[PET-OMat-S (machine-learned potential)] Se (elemental selenium) (Pbam) (remark: doubtful: it includes the strain energy of another functional's geometry): ΔE (vs. P3121 phase) = 146.6 meV/atom
[SCAN] AlPO4 (aluminum orthophosphate) (I-4) (remark: doubtful: it includes the strain energy of another functional's geometry): ΔE (vs. P3121 phase) = 7.33 meV/atom
[SevenNet-l3i5 (machine-learned potential)] anatase TiO2 (I41/amd): ΔE (vs. P3121 phase) = -39.71 meV/atom
[rSCAN] fluorite-type SiO2 (Fm-3m) (remark: doubtful: it includes the strain energy of another functional's geometry): ΔE (vs. P3121 phase) = 1291 meV/atom